Simulation summary

Crystal & Case & Functional & Remark & IR intensity per cell with the field normal to the surface [km/mol] \\
\hline
α-cristobalite SiO2(101) with 4.9 single silanols per nm² & band of the O-H stretch of weakly hydrogen-bonded OH bonded to Si (one mode per cell) at the reacting site after the step O-H* + Hf(MeCp)2Me(OMe) → O-Hf(MeCp)2Me* + MeOH, 1.6 nm² cell & GGA-PBEsol & not checked against measurements; the product may have lower forms & 7.0 \\